DFT results

Crystal; Case; Theory; Remark; Result
Pca2₁ HfO2 with 6.25% Ti on the cation sites; (001) film at +1% biaxial strain, one quasi-random Hf30Ti2O64 cell, uniform polarization reversal through the tetragonal structure; r²SCAN; "not checked against measurements; the tetragonal structure is no minimum here, so the path may pass by others"; "E_reversed − E_initial (dopants fixed in place) 2.5 meV per formula unit; spontaneous polarization Ps (half the switched charge along c) 46.1 μC cm⁻²"
polar Pca2₁ HfO2 with cation-site fractions of 3.12% Sc and 3.12% P; stress-free, one quasi-random Hf30ScPO64 cell, uniform polarization reversal with the polar and spacer layers swapping roles; LDA; not checked against measurements; "E_reversed − E_initial (dopants fixed in place) -2.4 meV per formula unit; spontaneous polarization Ps (half the switched charge along c) 51.7 μC cm⁻²"
polar o-phase Hf0.5Zr0.5O2 (Pca2_1) doped with La on 6.25% of cation sites, with 1.56% of the O sites vacant for charge compensation and a further 1.56% vacant uncompensated; stress-free, one quasi-random Hf15Zr15La2O62 cell, uniform polarization reversal with oxygen crossing the cation planes, through Pbcm; LDA; "not checked against measurements; an electronic state is unsure"; E_reversed − E_initial (dopants fixed in place) 3.1 meV per formula unit
polar o-Hf0.25Zr0.75O2 with 12.5% of the cations replaced by Sc and 3.12% of the O sites left vacant as compensation; stress-free, one quasi-random Zr21Hf7Sc4O62 cell, uniform polarization reversal through the tetragonal structure; r²SCAN+rVV10; not checked against measurements; "E_reversed − E_initial (dopants fixed in place) 5.2 meV per formula unit; spontaneous polarization Ps (half the switched charge along c) 41.1 μC cm⁻²"
Pca2₁ ZrO2 with 6.25% Sn on the cation sites; (001) film at +2% biaxial strain, one quasi-random Zr30Sn2O64 cell, uniform polarization reversal through the tetragonal structure; r²SCAN; "not checked against measurements; the tetragonal structure is no minimum here, so the path may pass by others"; "E_reversed − E_initial (dopants fixed in place) 2.4 meV per formula unit; spontaneous polarization Ps (half the switched charge along c) 37.7 μC cm⁻²"
HfO2 in the polar orthorhombic (Pca2₁) phase with anion-site N (3.12%) and compensating vacancies on 1.56% of the O sites; (111) film at 0% biaxial strain, Hf32O61N2 cell, uniform polarization reversal with the polar and spacer layers swapping roles; r²SCAN; not checked against measurements; "E_reversed − E_initial (dopants fixed in place) 32.1 meV per formula unit; spontaneous polarization Ps (half the switched charge along c) 49.8 μC cm⁻²"
polar Pca2₁ ZrO2 with cation-site fractions of 6.25% Ca and 12.5% Ta; stress-free, one quasi-random Zr26Ta4Ca2O64 cell, uniform polarization reversal with the polar and spacer layers swapping roles; LDA; not checked against measurements; "E_reversed − E_initial (dopants fixed in place) 4.4 meV per formula unit; spontaneous polarization Ps (half the switched charge along c) 54.5 μC cm⁻²"
polar Pca2₁ HfO2 with cation-site fractions of 12.5% Sc and 6.25% Mo; stress-free, one quasi-random Hf26Sc4Mo2O64 cell, uniform polarization reversal with the polar and spacer layers swapping roles; GGA-PBEsol; not checked against measurements; "E_reversed − E_initial (dopants fixed in place) 1.4 meV per formula unit; spontaneous polarization Ps (half the switched charge along c) 49.6 μC cm⁻²"
polar orthorhombic (Pca21) ZrO2 with Ta on 6.25% of the cation sites and N on 3.12% of the anion sites; stress-free, one quasi-random Zr30Ta2O62N2 cell, uniform polarization reversal with the polar and spacer layers swapping roles; r²SCAN+rVV10; not checked against measurements; "E_reversed − E_initial (dopants fixed in place) 10.7 meV per formula unit; spontaneous polarization Ps (half the switched charge along c) 54.1 μC cm⁻²"
polar o-phase HfO2 (Pca2_1) doped with La on 6.25% of cation sites, with 1.56% of the O sites vacant for charge compensation and a further 3.12% vacant uncompensated; stress-free, one quasi-random Hf30La2O61 cell, uniform polarization reversal through the tetragonal structure; r²SCAN; "not checked against measurements; an electronic state is unsure; the tetragonal structure is distorted"; "E_reversed − E_initial (dopants fixed in place) 62.4 meV per formula unit; spontaneous polarization Ps (half the switched charge along c) 42.1 μC cm⁻²"
polar orthorhombic (Pca21) HfO2 with Ce on 12.5% of the cation sites; (001) film at -2% biaxial strain, one quasi-random Hf28Ce4O64 cell, uniform polarization reversal with oxygen crossing the cation planes, through Pbcm; GGA-PBEsol; not checked against measurements; "E_reversed − E_initial (dopants fixed in place) -0.2 meV per formula unit; spontaneous polarization Ps (half the switched charge along c) 71.5 μC cm⁻²"